Calculated properties

1. Si₃N₄, N knock-on, β-Si3N4 structure, on a threefold axis, bonded to 3 Si, 182-atom cell at 0 K, kicked along [-0.73 0.22 0.51 1], 40° from pointing at a bonded neighbour, on a line that passes 0.4 Å from the Si atom 4.3 Å ahead: r2SCAN molecular dynamics (remark: not checked against measurements; from the kinematics of one head-on collision with a free atom) minimum H ion energy to give the threshold recoil (for any lasting damage) 59.9 eV, minimum He ion energy to give the threshold recoil (for any lasting damage) 21.7 eV, minimum B ion energy to give the threshold recoil (for any lasting damage) 15.3 eV, minimum F ion energy to give the threshold recoil (for any lasting damage) 15.4 eV, minimum Ar ion energy to give the threshold recoil (for any lasting damage) 19.5 eV, minimum As ion energy to give the threshold recoil (for any lasting damage) 28.3 eV